SrMgTiPt2 (I-4m2) was studied in PBEsol, where its volume equals 20.7 Å³ per atom.
Within LDA, NbNi4 (I4/m, tetragonal) (remark: doubtful: it includes the strain energy of another functional's geometry) is found to have a formation energy of -0.24 eV per atom.
ordered In2As0.5P0.5Bi (I-4, tetragonal) was studied in HISS, where its volume equals 31.5 Å³ per atom.
Within PBEsol, As2C2Ti3W (P3m1, trigonal) is found to have a lowest optical phonon at the zone centre (negative if imaginary) of 113.4 cm⁻¹.